Computed values

According to r²SCAN, interstitial H in Ta2N [P-31m] (most stable site, H next to 6 Ta and 2 N, H taken from H2 gas) (remark: not checked against measurements) has an energy of solution ΔE_sol (ZPE not included) of 0.29 eV and a heat of solution with zero-point correction of 0.29 eV. According to HSE06 on r2SCAN geometries, an Ru atom inserted into amorphous HfO2 (charge q = +2, E_F − E_VBM = E_g/2, mean of the per-cell minimum-energy sites) (remark: not checked against measurements; a learned potential made the glass) has a solution energy with a gas-phase Ru atom as reference of -3.37 eV. According to optB86b-vdW on r2SCAN geometries, the Pt_Ni defect in nickel monoaluminide [Pm-3m, no. 221] (remark: not checked against measurements) has a solution energy of Pt relative to bulk Pt and bulk Ni of -0.47 eV. According to rev-vdW-DF2 on r2SCAN+rVV10 geometries, one H2 molecule in x = 1.75 composition of a-SiOₓ modeled by Si40O70 (at the minimum-energy site of one simulation cell, centre 3.07 Å from the closest atom of the guest-free glass, closest contact H···O = 2.85 Å) (remark: not checked against measurements; the glass is a bond-switching model) has an E_sol (vs. free gas, < 0 if bound) of -0.15 eV. At the DD-PBE0 on r2SCAN geometries level, an Sc atom inserted into amorphous Al2O3 (charge q = +1, E_F − E_VBM = E_g/2, mean of the per-cell minimum-energy sites) (remark: not checked against measurements; a learned potential made the glass; the glass settled further in some cells; charge or spin leaves the guest in some cells) shows a solution energy with a gas-phase Sc atom as reference of -5.31 eV. At the r2SCAN+rVV10 on r2SCAN geometries level, an interstitial Zn atom in amorphous hydrogenated silicon carbonitride, a-SiCN:H, containing 39 at.% H (charge q = +1, E_F − E_VBM = E_g/2, mean of the per-cell minimum-energy sites) (remark: not checked against measurements; the glass is a bond-switching model) shows a heat of solution relative to bulk Zn of 2.17 eV and a solution energy with a gas-phase Zn atom as reference of 0.49 eV. According to rev-vdW-DF2 on r2SCAN+rVV10 geometries, one HF molecule in amorphous SiO2 with one OH group to six Si (modelled as Si36O75H6) (at one cell's lowest site, centred 2.51 Å from the nearest atom of the undisturbed glass, closest contact H to O 1.81 Å) (remark: not checked against measurements; the glass is a bond-switching model) has an E_sol (vs. free gas, < 0 if bound) of -0.48 eV. According to optB86b-vdW on r2SCAN geometries, the Cu_C defect in zirconium carbide [Fm-3m, no. 225] (remark: not checked against measurements) has a solution energy of Cu relative to bulk Cu and diamond of 2.89 eV. At the r2SCAN+rVV10 on rescaled r2SCAN geometries level, one O atom captured by the Si monovacancy in iridium monosilicide [Pnma, no. 62] (O with 2 Si and 1 Ir neighbors, including Si vacancy formation, chemical potentials from gaseous O2 for O and the pure element for Si) (remark: not checked against measurements) shows an energy of solution ΔE_sol (ZPE not included) of 2.42 eV and a solution energy E_sol with r²SCAN ZPE of 2.44 eV. At the HSE06 on r2SCAN geometries level, one Cu interstitial in organosilicate glass (SiCOH) with one CH3 per Si (total cell charge 0, mean over cells of the lowest-energy site) (remark: not checked against measurements; the glass is a bond-switching model) shows a solution energy with a gas-phase Cu atom as reference of 0.23 eV. At the r2SCAN on r2SCAN+rVV10 geometries level, one triplet O2 molecule in borophosphosilicate glass with three B and two P to 14 Si (modelled as Si28B6P4O75) (at one cell's lowest site, centred 3.11 Å from the nearest atom of the undisturbed glass, closest contact O to O 3.05 Å) (remark: not checked against measurements; the glass is a bond-switching model; the search can miss sites where the gas takes an electron or reacts) shows an E_sol (vs. free gas, < 0 if bound) of -0.09 eV. At the PBEsol on r2SCAN geometries level, Al on B's site in TiB2 [P6/mmm] (rich limits set by the pure elements or spontaneous vacancies, ignoring other compounds) (remark: not checked against measurements; may not be converged with the cell's size) shows an Al impurity formation energy in the Ti-rich limit, referenced to bulk Al of 3.04 eV and an Al impurity formation energy in the B-rich limit, referenced to bulk Al of 4.74 eV. According to rev-vdW-DF2 on r2SCAN+rVV10 geometries, one CO2 molecule in Si4O5N2 in the amorphous state (at the minimum-energy site of one simulation cell, centre 2.58 Å from the closest atom of the guest-free glass, closest contact C···O = 2.68 Å) (remark: not checked against measurements; a learned potential made the glass; for the intact gas, which may also react with the glass) has an E_sol (vs. free gas, < 0 if bound) of -0.19 eV. According to optB86b-vdW on r2SCAN geometries, the Sn_Ti defect in titanium disilicide [Fddd, no. 70] (rich conditions defined by equilibrium with the elemental solids or by vacancy formation energies falling to zero, other intermetallic or compound phases disregarded) (remark: not checked against measurements) has a Sn impurity formation energy in the Ti-rich limit, referenced to bulk Sn of 4.59 eV and a Sn impurity formation energy in the Si-rich limit, referenced to bulk Sn of 2.94 eV. At the r²SCAN level, one carbon atom captured by a single vacancy in tantalum [Im-3m, no. 229] (carbon uptake from CH4 with H2 evolution, at a site bordered by 6 Ta, counting the cost of creating the vacancy) (remark: not checked against measurements) shows an energy of solution ΔE_sol (ZPE not included) of 2.73 eV and a heat of solution with zero-point correction of 2.18 eV. At the r²SCAN level, one nitrogen atom captured by a single vacancy in molybdenum [Im-3m, no. 229] (N adjacent to 5 Mo, relative to the vacancy-free host and N2 gas) (remark: not checked against measurements) shows an energy of solution ΔE_sol (ZPE not included) of 1.68 eV and a heat of solution with zero-point correction of 1.70 eV. According to r2SCAN on r2SCAN+rVV10 geometries, one CO2 molecule in organosilicate glass (SiCOH) with two methyl groups to three Si (modelled as Si27C18O45H54) (at one cell's lowest site, centred 2.65 Å from the nearest atom of the undisturbed glass, closest contact O to H 2.66 Å) (remark: not checked against measurements; the glass is a bond-switching model) has an E_sol (vs. free gas, < 0 if bound) of -0.14 eV. At the r2SCAN on rescaled RPBE geometries level, the N_i defect in iron [Im-3m, no. 229] (ferromagnetic host, most favorable position, nitrogen adjacent to 6 iron atoms, supplied by NH3 giving off H2) (remark: the same calculation in RPBE missed its lab check on heats of solution; this functional tends to overestimate metals' moments) shows an energy of solution ΔE_sol (ZPE not included) of 0.68 eV and a ZPE-corrected solution energy (ZPE from RPBE) of 0.26 eV. According to r²SCAN, the Al_i defect in pentatitanium trisilicide [P63/mcm, no. 193] (remark: not checked against measurements; it pushes an atom of Si off its site) has a heat of solution of Al from bulk aluminum of 0.96 eV. At the optB86b-vdW on r2SCAN geometries level, the Ag_Ta defect in tantalum hemicarbide [P-3m1, no. 164] (rich conditions defined by equilibrium with the elemental solids or by vacancy formation energies falling to zero, other intermetallic or compound phases disregarded) (remark: not checked against measurements) shows an Ag impurity formation energy in the Ta-rich limit, referenced to bulk Ag of 3.84 eV and an Ag impurity formation energy in the C-rich limit, referenced to bulk Ag of 2.84 eV. At the PBEsol on r2SCAN geometries level, an Fe atom inserted into amorphous SiO2 (charge q = -1, E_F − E_VBM = E_g/2, mean of the per-cell minimum-energy sites) (remark: not checked against measurements; a learned potential made the glass) shows a heat of solution relative to bulk Fe of 5.66 eV and a solution energy with a gas-phase Fe atom as reference of 0.00 eV. According to rev-vdW-DF2 on r2SCAN+rVV10 geometries, one H2O molecule in Sc2O3 in the amorphous state (at the minimum-energy site of one simulation cell, centre 1.94 Å from the closest atom of the guest-free glass, closest contact H···O = 1.26 Å) (remark: not checked against measurements; a learned potential made the glass; bonds of the glass change; for the intact gas, which may also react with the glass) has an E_sol (vs. free gas, < 0 if bound) of 0.68 eV. According to r2SCAN+rVV10, one Ar atom in fluorosilicate glass (SiOF) with 7% F (modelled as Si36F8O68) (at one cell's lowest site, centred 3 Å from the nearest atom of the undisturbed glass, closest contact Ar to F 3.08 Å) (remark: not checked against measurements; the glass is a bond-switching model) has an E_sol (vs. free gas, < 0 if bound) of -0.26 eV and a vibrational zero-point contribution to the solution energy E_sol of 0.01 eV. At the PBEsol on rescaled r2SCAN geometries level, one C atom captured by the Ta monovacancy in tantalum nitride [P-6m2, no. 187] (C-N coordination number 1, off-lattice host N, incl. vacancy formation, μ_C from diamond, μ_Ta from the pure element) (remark: not checked against measurements) shows an energy of solution ΔE_sol (ZPE not included) of 6.62 eV. At the RPBE on r2SCAN geometries level, Mn on Al's site in RuAl [Pm-3m] (remark: not checked against measurements) shows a solution energy of Mn relative to bulk Mn and bulk Al of 0.90 eV. According to PBE0-D3(BJ) on r2SCAN+rVV10 geometries, one He atom in a-SiCN:H with 21 at.% H (modeled as Si46N32C26H28) (at the minimum-energy site of one simulation cell, centre 2.19 Å from the closest atom of the guest-free glass, closest contact He···H = 2.20 Å) (remark: not checked against measurements; the glass is a bond-switching model) has an E_sol (vs. free gas, < 0 if bound) of -0.02 eV. According to r2SCAN on r2SCAN+rVV10 geometries, one CO2 molecule in a-SiC:H (42 at.% H, Si40C44H60) (at the minimum-energy site of one simulation cell, centre 2.25 Å from the closest atom of the guest-free glass, closest contact O···H = 2.35 Å) (remark: not checked against measurements; the glass is a bond-switching model; for the intact gas, which may also react with the glass) has an E_sol (vs. free gas, < 0 if bound) of 0.13 eV. According to PBE0-D3(BJ) on r2SCAN+rVV10 geometries, one H2 molecule in Si40O40N18C10H14 model of amorphous SiOCN with 11 at.% hydrogen (at the minimum-energy site of one simulation cell, centre 2.55 Å from the closest atom of the guest-free glass, closest contact H···H = 2.40 Å) (remark: not checked against measurements; the glass is a bond-switching model) has an E_sol (vs. free gas, < 0 if bound) of -0.17 eV. According to r2SCAN+rVV10, one HF molecule in organosilicate glass (SiCOH) with CH3/Si = 1/3 (Si30C10O55H30 model) (at the minimum-energy site of one simulation cell, centre 2.62 Å from the closest atom of the guest-free glass, closest contact H···O = 1.67 Å) (remark: not checked against measurements; the glass is a bond-switching model) has an E_sol (vs. free gas, < 0 if bound) of -0.56 eV and a vibrational zero-point contribution to the solution energy E_sol of 0.07 eV. According to r²SCAN, an additional cobalt atom in an amorphous SiOCN matrix containing 11% hydrogen (total cell charge 0, mean over cells of the lowest-energy site) (remark: not checked against measurements; the glass is a bond-switching model) has a heat of solution relative to bulk Co of 1.90 eV and a solution energy with a gas-phase Co atom as reference of -2.72 eV. At the PBEsol on r2SCAN geometries level, an isolated La atom dissolved interstitially in a-C:H (H atomic fraction 36%) (total cell charge 0, mean over cells of the lowest-energy site) (remark: not checked against measurements; the glass is a bond-switching model; the glass settled further in some cells) shows a heat of solution relative to bulk La of 0.40 eV and a solution energy with a gas-phase La atom as reference of -4.34 eV. According to optB86b-vdW on r2SCAN geometries, the Si_i defect in tantalum carbide [Fm-3m, no. 225] (remark: not checked against measurements) has a heat of solution of Si from bulk silicon of 7.36 eV.